| Compound | Symmetry | System | Theory | Remark | Result |
|---|---|---|---|---|---|
| Bi2Ir(001) surface | No. 12 | 11.4 Å slab | DFT (PBEsol) | - | density of states N(E) averaged over approximately E_F ± 0.2 eV 0.533 states/eV per atom |
| Ag5Sn | Cmmm | (100) surface, 8.4 Å film | DFT-LDA | - | density of states N(E) averaged over approximately E_F ± 0.2 eV 0.292 states/eV per atom |
| GaPt2Mg4Ge | - | (11-20)-oriented film, approximately 11 Å thick, indexed in the ordered unit cell, with Cd on the outermost Mg sites | HSE06 hybrid DFT | doubtful | density of states N(E) averaged over approximately E_F ± 0.2 eV 0.305 states/eV per atom |
| AuY | - | (100)-oriented film, around 11 Å in thickness | DFT (PBEsol) | - | density of states N(E) averaged over approximately E_F ± 0.2 eV 0.749 states/eV per atom |
| Ga2In3Te3Se2 | No. 139 | - | HSE06 hybrid DFT | - | density of states N(E) averaged over approximately E_F ± 0.2 eV 0.362 states/eV per atom |
| Ga3CoTi2(10-10) surface | No. 194 | 8.7 Å slab | r2SCAN+rVV10 | - | density of states N(E) averaged over approximately E_F ± 0.2 eV 0.544 states/eV per atom; spin polarization around the Fermi energy 4.00 %; maximum local spin moment 1.038 μ_B |
| AlGa2Ni2(11-20) surface | No. 164 | 6.0 Å slab | DFT-LDA | - | density of states N(E) averaged over approximately E_F ± 0.2 eV 0.495 states/eV per atom |
| CoNi5 | P4/mmm | - | BLYP | - | density of states N(E) averaged over approximately E_F ± 0.2 eV 1.344 states/eV per atom; spin polarization around the Fermi energy -76.45 %; maximum local spin moment 1.678 μ_B |
| AuPd2Sc3Mg3 | No. 189 | - | TM | - | density of states N(E) averaged over approximately E_F ± 0.2 eV 0.871 states/eV per atom |
| ThSi2-type yttrium disilicide(110) surface | - | 5.5 Å slab | r2SCAN+SOC | - | density of states N(E) averaged over approximately E_F ± 0.2 eV 0.398 states/eV per atom |
| Au2Ag | Pnma | (100) surface, 5.8 Å film | vdW-DF-C09 | - | density of states N(E) averaged over approximately E_F ± 0.2 eV 0.298 states/eV per atom |
| ZnTi(101) surface | No. 123 | 9.0 Å slab | DFT (PBEsol) | - | density of states N(E) averaged over approximately E_F ± 0.2 eV 1.298 states/eV per atom |
| Ti4C3O | R-3m | (11-20) surface, 6.1 Å film | DFT (PBEsol) | - | density of states N(E) averaged over approximately E_F ± 0.2 eV 0.570 states/eV per atom |
| Ir2Mo | - | (001)-oriented film, approximately 11 Å in thickness, {0001}-oriented in the parent hexagonal frame, rhodium in place of the outermost iridium | DFT (PBEsol) | - | density of states N(E) averaged over approximately E_F ± 0.2 eV 0.983 states/eV per atom |
| Ga3ZnY2(11-20) surface | No. 156 | 8.7 Å slab | DFT (PBEsol) | - | density of states N(E) averaged over approximately E_F ± 0.2 eV 0.597 states/eV per atom |
| Ga6YCa2 | - | (10-10)-oriented film, thickness ≈ 13 Å, indexed as {11-20} in the underlying hexagonal cell | HSE12s+SOC | - | density of states N(E) averaged over approximately E_F ± 0.2 eV 0.422 states/eV per atom |
| WHfN | No. 156 | - | HSE06 hybrid DFT | - | density of states N(E) averaged over approximately E_F ± 0.2 eV 0.252 states/eV per atom; mean Fermi speed 7.593 10⁵ m/s |
| strontium(111) surface | No. 229 | 5.4 Å slab | DFT (PBEsol) | - | density of states N(E) averaged over approximately E_F ± 0.2 eV 1.509 states/eV per atom |
| SnMg4Sb(101) surface | No. 123 | 7.8 Å slab | DFT-LDA | - | density of states N(E) averaged over approximately E_F ± 0.2 eV 0.238 states/eV per atom |
| hcp gold(11-20) surface | No. 194 | 8.6 Å slab | mBEEF | doubtful | density of states N(E) averaged over approximately E_F ± 0.2 eV 0.229 states/eV per atom |
| PtSbSe | No. 31 | - | optB88-vdW | - | density of states N(E) averaged over approximately E_F ± 0.2 eV 0.497 states/eV per atom |
| ScAg8 | I4/mmm | (100) surface, 8.6 Å film | TASK | doubtful | density of states N(E) averaged over approximately E_F ± 0.2 eV 0.460 states/eV per atom |
| ZnCu2Au(110) surface | No. 25 | 4.3 Å slab | vdW-DF-C09 | doubtful | density of states N(E) averaged over approximately E_F ± 0.2 eV 0.304 states/eV per atom |
| W5NbTa4(110) surface | No. 123 | 9.1 Å slab | r2SCAN+SOC | - | density of states N(E) averaged over approximately E_F ± 0.2 eV 0.721 states/eV per atom |